Simulation summary

With r2SCAN, we obtain for Mg₄Pd₇Si₆ (magnesium palladium silicide) [Im3̄m, #229] a density of electronic states at εF of 0.20 per eV per atom.
Calculations on Cs2Li2CoO4 [P-1] with r2SCAN+U yield an effective electron mass along a direction 3° from [010] of 16 m0.
Calculations on Ca₂CeThAs₄ (calcium cerium thorium arsenide) [P2/m, #10] with r2SCAN+rVV10 yield an electric field gradient Vzz at Th of 7.83 ×10²¹ V/m², an EFG asymmetry (Th) of 0.07, a Th NQCC (absolute value) of 589 MHz and a position of the highest-frequency peak in the thorium NQR spectrum of 177 MHz.
Calculations on BYF [P4/mmm, #123] with r2SCAN yield an Y–F nearest-neighbor distance of 2.29 Å and a Ba–F nearest-neighbor distance of 2.66 Å.